According to PBEsol+DMFT, Ca2RhPt3 (R-3m) (+4.5% shear strain between [1-100] and [0001]) has a largest lasting magnetic moment of any d shell in the paramagnetic regime of 0.054 μB, a max. d-shell μ_inst of 1.124 μB and a QP mass enhancement of 1.058.